At the DFT (r2SCAN) level, a substitutional niobium impurity at the silicon site in 3C-SiC (in the q = +1 charge state) shows a Nb-C bond length (4 nearest C atoms) of 2.02 Å and a Nb–C bond-stretching force constant (4 nearest C neighbours) of 15.2 eV/Å².

At the DFT (PBEsol) level, a substitutional niobium impurity in cubic diamond (C) (charge state +1, Nb relaxed off-center) (remark: from a small supercell, whose images affect the defect strongly) shows a Nb–C distance for the 3 nearest C atoms among the neighbors of Nb and of its initial site of 1.83 Å, a k_stretch(Nb–C) for the 3 nearest C neighbouring Nb or its starting site of 36.6 eV/Å², a d(Nb–C) for the 4th closest C atom among the neighbours of Nb and of its initial site of 2.12 Å and a k_stretch(Nb–C) for the 4th closest C to Nb among those adjacent to it or to its initial site of 13.3 eV/Å².